Calculated properties

Compound; Symmetry; Functional; Result
LaAlNpO6 (lanthanum aluminum neptunium oxide); P-31c; r2SCAN meta-GGA; "electron DOS effective mass 16 m₀; N_c at 300 K 1.6e+21 per cm³; energy separation to the next conduction band of the same spin 0.00 eV; exchange splitting between the conduction band minima of the two spin channels 0.14 eV; hole DOS mass m_dh 20 m₀; effective density of states in the valence band at 300 K 2.3e+21 per cm³"
Ba2FeO6Te; C2/m; r2SCAN+U; "electron DOS effective mass 0.56 m₀; N_c at 300 K 1e+19 per cm³; energy separation to the next conduction band of the same spin 0.66 eV; effective mass (holes) 18 m₀; hole DOS mass m_dh 9.0 m₀; effective density of states in the valence band at 300 K 6.7e+20 per cm³"
Na2CaHgSb2 (sodium calcium mercury antimonide); Pmc2_1; r2SCAN+rVV10; "electron DOS effective mass 0.11 m₀; N_c at 300 K 9.3e+17 per cm³; energy difference between the first and second conduction bands 0.31 eV; effective mass (holes) 0.30 m₀; hole DOS mass m_dh 0.96 m₀; effective density of states in the valence band at 300 K 2.3e+19 per cm³"
Ba3NdIrO6 (barium neodymium iridium oxide); R-3c; r2SCAN meta-GGA; "electron DOS effective mass 2.4 m₀; N_c at 300 K 9.3e+19 per cm³; energy difference between the first and second conduction bands 0.43 eV; effective mass (holes) 4.6 m₀; hole DOS mass m_dh 8.0 m₀; effective density of states in the valence band at 300 K 5.7e+20 per cm³"
AcPtI; P-3m1; r2SCAN+rVV10; "electron DOS effective mass 1.4 m₀; N_c at 300 K 4.1e+19 per cm³; energy difference between the first and second conduction bands 0.28 eV; effective mass (holes) 1.4 m₀; hole DOS mass m_dh 6.7 m₀; effective density of states in the valence band at 300 K 4.4e+20 per cm³"
C18H14N2O5; Cmc2_1; r2SCAN+rVV10; "electron DOS effective mass 3.9 m₀; N_c at 300 K 2e+20 per cm³; energy difference between the first and second conduction bands 0.14 eV; effective mass (holes) 46 m₀; hole DOS mass m_dh 16 m₀; effective density of states in the valence band at 300 K 1.5e+21 per cm³"
Cl3Cr3I4Se; P3m1; r2SCAN+U+rVV10; "electron DOS effective mass 3.5 m₀; N_c at 300 K 1.6e+20 per cm³; energy separation to the next conduction band of the same spin 0.01 eV; exchange splitting between the conduction band minima of the two spin channels 1.32 eV; effective mass (holes) 1.4 m₀; hole DOS mass m_dh 1.8 m₀"
C10H6N6O3; P-1; r2SCAN+rVV10; "electron DOS effective mass 7.1 m₀; N_c at 300 K 4.8e+20 per cm³; energy difference between the first and second conduction bands 0.02 eV; effective mass (holes) 11 m₀; hole DOS mass m_dh 6.3 m₀; effective density of states in the valence band at 300 K 3.9e+20 per cm³"
CGa3N3Si; Pm; r2SCAN meta-GGA; "electron DOS effective mass 0.26 m₀; N_c at 300 K 3.3e+18 per cm³; energy difference between the first and second conduction bands 1.66 eV; effective mass (holes) 0.86 m₀; hole DOS mass m_dh 1.1 m₀; effective density of states in the valence band at 300 K 3.1e+19 per cm³"
CsHoW2O8 (cesium holmium tungsten oxide); P-3m1; r2SCAN meta-GGA; "electron DOS effective mass 2.4 m₀; N_c at 300 K 9.4e+19 per cm³; energy difference between the first and second conduction bands 0.00 eV; effective mass (holes) 4.4 m₀; hole DOS mass m_dh 11 m₀; effective density of states in the valence band at 300 K 9.3e+20 per cm³"
AgC5Cs2N5S5Zn; Pmn2_1; r2SCAN meta-GGA; "electron DOS effective mass 1.8 m₀; N_c at 300 K 6.2e+19 per cm³; energy difference between the first and second conduction bands 0.00 eV; effective mass (holes) 1.5 m₀; hole DOS mass m_dh 5.0 m₀; effective density of states in the valence band at 300 K 2.8e+20 per cm³"
LiBa4Np3O12 (lithium barium neptunium oxide); Im-3m; r2SCAN meta-GGA; "electron DOS effective mass 15 m₀; N_c at 300 K 1.5e+21 per cm³; energy separation to the next conduction band of the same spin 0.00 eV; effective mass (holes) 27 m₀; hole DOS mass m_dh 18 m₀; effective density of states in the valence band at 300 K 1.9e+21 per cm³"